Formula; Symmetry; Case; Method; Remark; Result
an isolated pair of neutral Sc and Sn atoms; -; lowest electronic state found, classical scattering by the repulsive part of the potential, by centre-of-mass energy; scalar-relativistic r²SCAN; not checked against measurements; "σ_m at 100 eV 4.64 Å²; σ_m at 300 eV 2.76 Å²; σ_m at 1000 eV 1.43 Å²; σ_m at 3000 eV 0.722 Å²"
H-transfer step from adsorbed CH3CH2OH to the Mo(110) surface, CH3CH2OH* → CH3CH2O* + H*; -; -; harmonic transition-state theory on rev-vdW-DF2; this method missed its lab check on barriers; "decadic logarithm of the forward rate coefficient in s⁻¹ at 200 °C 12.0; decadic logarithm of the forward rate coefficient in s⁻¹ at 300 °C 12.2; decadic logarithm of the forward rate coefficient in s⁻¹ at 400 °C 12.3; 300 °C reverse rate constant per site at unit coverages, log10(k/s⁻¹) -2.4; log10 of the reaction probability per gas-surface collision at 300 °C 0.0"
pair of neutral O and Os atoms in vacuum; -; lowest electronic state found, unrestricted calculation; scalar-relativistic r²SCAN; -; "expectation value of the total spin-squared operator S² at r = 0.5 Å 2.01; expectation value of the total spin-squared operator S² at r = 0.6 Å 2.01; expectation value of the total spin-squared operator S² at r = 0.7 Å 0.00; expectation value of the total spin-squared operator S² at r = 0.8 Å 0.00; expectation value of the total spin-squared operator S² at r = 0.9 Å 0.00; expectation value of the total spin-squared operator S² at r = 1 Å 0.00"
SiH3SiH2 adsorbed on Ru(0001) precovered with 5.9 O per nm²; -; 1.02 nm² cell; r²SCAN+rVV10//rev-vdW-DF2; "the same calculation in rev-vdW-DF2 missed its lab check on clean surfaces; an adsorbate has partly split; an adsorbed state may be short-lived"; weakening of adsorption relative to the clean surface (positive if weaker) 1.13 eV
the gas-phase dissociation GeH2F → GeHF + H; -; -; CCSD(T)//ωB97X-D3(BJ); not checked against measurements; bond dissociation energy (BDE) at 0 K 1.84 eV
amorphous phase of InGaZnO4 (270 K/ps quench); -; "O atom (bonded to 2 Ga and 1 Zn; 3.02 Å from the defect) at interstitial H (charge -1; as H on metal; nearest metals Zn at 1.7 Å, In at 1.9 Å, Zn at 2.6 Å, Ga at 2.8 Å and Ga at 3.0 Å)"; HSE06 on r²SCAN geometries; "such values missed their lab check; a learned potential made the glass; usually not the lowest form at this charge"; ¹⁷O quadrupolar coupling constant C_Q 5.28 MHz
Si vacancy defect on the CrB-type ZrSi(111) surface terminated by both Si and Zr atoms; -; without reconstruction, thermodynamically most stable termination; RPBE; the same calculation in r2SCAN missed its lab check on pure metals' adatoms; "energy barrier to migration parallel to [1-10] 2.92 eV; sum of formation and migration energies for diffusion along [1-10], stoichiometric composition at 300 °C 4.95 eV; migration energy barrier transverse to [1-10] 3.08 eV; Q_⊥ (E_f + E_m) for diffusion perpendicular to [1-10], stoichiometric crystal at 300 °C 5.11 eV"
alpha-Al2O3; R-3c; vacancy of Al, charge -2, spin 1/2, about C1 symmetry, nucleus: O with 4 Al at 1.86 to 2.04 Å, 2.5 Å from the atom with the most spin; HSE06; the sign means little, as η is near 1; "¹⁷O quadrupole coupling constant -0.97 MHz; EFG asymmetry parameter η 0.94"
reaction Co(iPr-amd)* → Co* + iPr-amd* on Co/Si-terminated CoSi(100); -; iPr-amd: N,N'-diisopropylacetamidinate; harmonic transition-state theory on rev-vdW-DF2; "this method missed its lab check on barriers; DFT didn't follow the whole path"; "decadic logarithm of the forward rate coefficient in s⁻¹ at 200 °C -1.2; decadic logarithm of the forward rate coefficient in s⁻¹ at 300 °C 1.4; decadic logarithm of the forward rate coefficient in s⁻¹ at 400 °C 3.2; 300 °C reverse rate constant per site at unit coverages, log10(k/s⁻¹) 4.1"
an extra K atom in amorphous AlN; -; charge +1, Fermi level at mid-gap, mean over cells' lowest sites; HSE06 on r²SCAN geometries; "not checked against measurements; a learned potential made the glass; the glass settled further in some cells"; E_sol vs. isolated K atom 0.20 eV
diamond cubic Si; -; carbon–fluorine complex (C(Si)–F(i)), charge 0, spin 1/2, about Cs symmetry, nucleus: Si with 1 F at 1.83 Å, 1 C at 1.95 Å and 2 Si at 2.38 to 2.39 Å, with the most spin; PBEsol on HSE06 geometries; "this charge is never the stable one; probably depends on the cell's size"; N↑ − N↓ in the atom's Voronoi cell 0.133 electrons
In3AlAs4; No. 215; chromium dopant on an indium site, ordered alloy; HSE06; -; "d_min(Cr–As), q = +1 2.45 angstrom; Δr(Cr) from the lattice site, q = +1 0.01 angstrom; d_min(Cr–As), q = 0 2.48 angstrom; Δr(Cr) from the lattice site, q = 0 0.09 angstrom; d_min(Cr–As), q = -1 2.53 angstrom; Δr(Cr) from the lattice site, q = -1 0.01 angstrom"
gas-phase reaction SiCl(CH3)3 + Si(OCH3)(OSiH3)3 → Si(CH3)3(OSi(OSiH3)3) + CH3Cl; -; "second reactant: a molecular model of a methoxy group; surface modeled: silica"; PW6B95-D3(BJ)//ωB97X-D3(BJ); "not checked against measurements; one step's saddle wasn't found in DFT"; ΔH_TS (298 K, singlet, step 2 of 2, vs. separated reactants) 212.8 kJ/mol
ligand redistribution RuF5(g) + AlH3(g) → RuHF4(g) + AlH2F(g); -; -; transition-state theory with Eckart tunneling on PW6B95-D3(BJ)//ωB97X-D3(BJ); "not checked against measurements; part of the path wasn't followed, so the barrier may be higher; overstated, as the saddle lies below the reactants; the pair may be trapped as a complex"; "log10 of the bimolecular rate constant in cm³/(molecule·s) at 100 °C (high-pressure limit) -9.4; log10 of the bimolecular rate constant in cm³/(molecule·s) at 200 °C (high-pressure limit) -9.4; log10 of the bimolecular rate constant in cm³/(molecule·s) at 300 °C (high-pressure limit) -9.6; log10 of the bimolecular rate constant in cm³/(molecule·s) at 400 °C (high-pressure limit) -9.8"
[Fe(NH3)2(H2O)4]²⁺ complex in water; -; octahedrally coordinated, four unpaired electrons, S = 2; B3LYP-D4/C-PCM with no outer waters; -; max. harmonic vib. freq. 3834 cm⁻¹
amorphous SiO2 with 4.1 OH/nm²; -; "reaction MoOF4 → MoOF3* + F* at a full inhibitor layer of (dimethylamino)trimethylsilane (bound by SiMe3(NMe2) + H* → SiC3H9* + C2H7N; 2.8 per nm²), supercell area of 1.45 nm²"; optB88-vdW//r²SCAN+rVV10; "not checked against measurements; a product has no bond to the surface, and might desorb; one patch of a glass that a learned potential made; the slab has a lower form"; reaction energy from the separated reactants to the adsorbed products -0.64 eV
Cu-substituted θ-CuAl2(001) (Al-terminated, one Al → Cu, site depth 4.7 Å); -; -; r²SCAN+rVV10 on rescaled rev-vdW-DF2 geometries; the same calculation in rev-vdW-DF2 missed its lab check on pure metals; formation energy of substitutional Cu on the Al site (referenced to the elemental solids) 0.34 eV
hexagonal close-packed Ti; -; ruthenium substitutional; RPBE; the same calculation in PBEsol missed its lab check; "minimum principal component of the elastic dipole tensor (positive = expansive) -6.8 eV; median of the three elastic dipole tensor eigenvalues (positive when the crystal tends to expand) -4.1 eV; elastic dipole tensor, max. principal value (> 0 for expansion) 2.0 eV"
Ru3 cluster on Ir(111); -; lowest-lying isomer found, unreacted with the support; RPBE; "the same calculation in r2SCAN+rVV10 missed its lab check; its magnetic state differs between methods"; "binding energy per atom relative to isolated adatoms (positive = bound) 0.47 eV; reaction energy for cluster(N) → cluster(N−1) + isolated adatom, all adsorbed 0.85 eV; E_form per atom (vs. bulk metal) 1.20 eV; per-atom atomisation energy of the adsorbed cluster into gas-phase atoms, leaving the clean slab 4.78 eV"
bare Cu(111); -; ordered monolayer of the phosphonic acid C4H11O3P (R-PO(OH)2 → RPO3* + H2, R = butyl), 5.21 molecules per nm², 2 per cell; rev-vdW-DF2; "this kind of calculation missed its lab check; such tilts were far too large; includes a rearrangement of the surface; without spin, though the layer may be magnetic"; average tail tilt angle from the surface normal 23.5 deg
bond scission in adsorbed SiFI yielding SiF* + I* on the Si/Ti-terminated (131) plane of the C54 polymorph of TiSi2 (Miller indices for a < b < c); -; -; harmonic transition-state theory on optB88-vdW//rev-vdW-DF2; "the same calculation in rev-vdW-DF2 missed its lab check on barriers; no saddle was found on the path"; "decadic logarithm of the forward rate coefficient in s⁻¹ at 200 °C 12.3; decadic logarithm of the forward rate coefficient in s⁻¹ at 300 °C 12.5; decadic logarithm of the forward rate coefficient in s⁻¹ at 400 °C 12.7; 300 °C reverse rate constant per site at unit coverages, log10(k/s⁻¹) 9.6"
amorphous-phase Ga2O3; -; "O atom (bonded to 3 Ga; 3.53 Å from the defect) at an O vacancy (charge 0; the missing O was bonded to 3 Ga; nearest metals Ga at 1.5 Å, Ga at 1.6 Å, Ga at 2.5 Å, Ga at 3.3 Å and Ga at 3.3 Å)"; r²SCAN; "not checked against measurements; a learned potential made the glass; with the core hole its sign may differ"; "O 1s binding energy shift without final-state effects, relative to the O average in the defect-free film -0.33 eV; initial-state O 1s core-level shift (CLS) from the same atom's binding energy in the pristine structure -0.01 eV"
gaseous SnI⁻; -; triplet, anion of: tin monoiodide; B2GP-PLYP-D3(BJ)//ωB97X-D3(BJ); the singlet is spin-contaminated, so the true gap is probably about twice this; ΔE(triplet → singlet) excluding zero-point energy 0.24 eV
tetragonal HfO2 (P42/nmc) whose cation sites are 6.25% Al and 6.25% Sc and whose O sites are 3.12% vacant for charge compensation; -; cell and ions relaxed to zero stress, single Hf28Al2Sc2O62 SQS cell; PBEsol; "the same calculation in r2SCAN+rVV10 missed its lab check; the tetragonal cell is distorted, and is tetragonal only on average"; energy relative to the polar orthorhombic Pca2_1 phase -17.6 meV per formula unit
Ge0.875Sn0.125 (001) 2x1, clean, fully strained to Ge, in-plane strain −1.9%; -; reaction SiH4(g) → SiH3* + H* (dissociative adsorption) at the two atoms of one dimer (bare Ge and bare Ge), surface supercell of 2.56 nm²; rev-vdW-DF2//r²SCAN+rVV10; "r2SCAN+rVV10 missed its lab check on barriers; one random arrangement of the alloy"; "forward reaction barrier from the adsorbed state 0.69 eV; TS energy vs. separated reactants 0.42 eV; reverse barrier 1.54 eV; ΔE‡_overall, largest rise from any state to a subsequent one 0.69 eV"
MoO2Cl2* + Si* → MoO2Cl* + SiCl* on Si-terminated Mo3Si(110); -; -; RPBE//rev-vdW-DF2; the barrier may be too low, as DFT didn't follow the whole path; activation barrier from reactants adsorbed at infinite separation 0.68 eV
pair of neutral Sr and Ir atoms in vacuum; -; lowest electronic state found, positive when Ir carries the partial positive charge; scalar-relativistic r²SCAN; -; "dipole moment with the atoms 0.8 Å apart -3.18 D; dipole moment with the atoms 0.9 Å apart -2.59 D; dipole moment with the atoms 1 Å apart -2.84 D; dipole moment with the atoms 1.1 Å apart -3.23 D; dipole moment with the atoms 1.2 Å apart -3.65 D; dipole moment with the atoms 1.3 Å apart -4.10 D"
Ta2N; No. 162; manganese interstitial; RPBE on r²SCAN geometries; "not checked against measurements; it pushes an atom of N off its site"; E_sol(Mn) vs. bulk Mn 5.17 eV
gaseous LaFCl2; -; name: dichlorofluorolanthanum; ωB97M-V without VV10//ωB97X-D3(BJ); -; electric dipole moment 2.43 D
amorphous SiOCN (hydrogen content 11 at.%, cell composition Si40O40N18C10H14); -; one H2O molecule, energetically preferred site in one glass model, centered 2.21 Å from the nearest atom of the unperturbed network, closest approach H–O at 1.85 Å, guest at rest; r²SCAN+rVV10; "the glass is a bond-switching model; for the intact gas, which may also react with the glass"; "highest harmonic frequency from the guest-only partial Hessian 3760 cm⁻¹; 2nd highest harmonic vibrational wavenumber of the guest in the rigid glass 3580 cm⁻¹; 3rd highest harmonic frequency of the guest (host atoms fixed) 1610 cm⁻¹; ω_harm of the guest (4th highest mode, fixed host) 590 cm⁻¹; ω_harm of the guest (5th highest mode, fixed host) 480 cm⁻¹; ω_harm of the guest (6th highest mode, fixed host) 440 cm⁻¹"
Pt(PF3) on the Si-terminated PtSi(011) surface (axes b < a < c); -; -; optB88-vdW//rev-vdW-DF2; the same calculation in rev-vdW-DF2 missed its lab check; E_form using solid Pt and HF, PH3 and H2 gases as references -2.90 eV
wurtzite GaN; No. 186; manganese dopant on a gallium site, charge +2, spin 1, about C3v symmetry, nucleus: Ga with 4 N at 1.94 to 1.95 Å, 5.51 Å from the atom with the most spin, mean of 3 alike; HSE06; the isotropic part lacks core polarization; "gallium-69 hyperfine parameter along the principal axis of weakest coupling 0.93 MHz; ⁶⁹Ga A-tensor eigenvalue of intermediate magnitude 0.93 MHz; largest-magnitude principal value of the ⁶⁹Ga hyperfine tensor 1.22 MHz"